Calculated properties

At the PBEsol level, Co2RuSi2 (space group I4/mmm) shows a lowest optical phonon frequency at Γ (imaginary shown as negative) of 27.60 cm-1.

At the r2SCAN level, Li₅BrI₄ (space group I4/mmm) shows a lowest optical phonon frequency at Γ (imaginary shown as negative) of -105.8 cm-1, a direction-averaged optical dielectric constant of 3.674, a long-wavelength index of refraction (isotropic average) of 1.917 and a birefringence Δn (ne − no) of -0.010.